{"formula": "MgInGa3", "sg": "P21/c", "xc": "DFT (r2SCAN)", "avg. Bader charge (Mg) [e]": 1.55, "avg. Bader charge (In) [e]": 0.14, "avg. Bader charge (Ga) [e]": -0.57}
{"formula": "rhenium heptafluoride (ReF₇)", "sg": "P1̄", "xc": "r²SCAN+rVV10", "avg. Bader charge (Re) [e]": 3.54, "avg. Bader charge (F) [e]": -0.51}
{"formula": "Mg3Ga4Al2", "sg": "C2/m", "xc": "DFT (r2SCAN)", "avg. Bader charge (Mg) [e]": 1.52, "avg. Bader charge (Ga) [e]": -1.70, "avg. Bader charge (Al) [e]": 1.13}
{"formula": "ScVO2Br2", "sg": "Pmm2", "xc": "r²SCAN+U+rVV10", "avg. Bader charge (Sc) [e]": 2.04, "avg. Bader charge (V) [e]": 1.85, "avg. Bader charge (O) [e]": -1.33, "avg. Bader charge (Br) [e]": -0.62}
{"formula": "ZrTaZn₄", "sg": "F4̄3m", "xc": "DFT (r2SCAN)", "avg. Bader charge (Zr) [e]": 1.31, "avg. Bader charge (Ta) [e]": 0.38, "avg. Bader charge (Zn) [e]": -0.42}
{"formula": "Ni5MnO4(BO3)2", "sg": "Pmc21", "xc": "r²SCAN+U", "avg. Bader charge (Ni) [e]": 1.37, "avg. Bader charge (Mn) [e]": 1.88, "avg. Bader charge (B) [e]": 2.41, "avg. Bader charge (O) [e]": -1.36}
{"formula": "OsI₂F₆", "sg": "P1̄", "xc": "r²SCAN+rVV10", "avg. Bader charge (Os) [e]": 2.75, "avg. Bader charge (I) [e]": 0.47, "avg. Bader charge (F) [e]": -0.61}
{"formula": "Ba₂CaInTe₅", "sg": "Cmc2₁", "xc": "r²SCAN+rVV10", "avg. Bader charge (Ba) [e]": 1.41, "avg. Bader charge (Ca) [e]": 1.45, "avg. Bader charge (In) [e]": 0.77, "avg. Bader charge (Te) [e]": -1.01}
{"formula": "ZrNb2Mo2", "sg": "Cmcm", "xc": "DFT (r2SCAN)", "avg. Bader charge (Zr) [e]": 1.08, "avg. Bader charge (Nb) [e]": 0.27, "avg. Bader charge (Mo) [e]": -0.81}
{"formula": "Ca₄InGe₄", "sg": "C2/c", "xc": "DFT (r2SCAN)", "avg. Bader charge (Ca) [e]": 1.36, "avg. Bader charge (In) [e]": -0.29, "avg. Bader charge (Ge) [e]": -1.28}
{"formula": "Ba₆Sb₂PS", "sg": "P2₁/c", "xc": "r²SCAN+rVV10", "avg. Bader charge (Ba) [e]": 1.23, "avg. Bader charge (Sb) [e]": -1.98, "avg. Bader charge (P) [e]": -1.93, "avg. Bader charge (S) [e]": -1.52}
{"formula": "La₂CrN₃", "sg": "C2/c", "xc": "DFT (r2SCAN)", "avg. Bader charge (La) [e]": 1.77, "avg. Bader charge (Cr) [e]": 1.42, "avg. Bader charge (N) [e]": -1.65}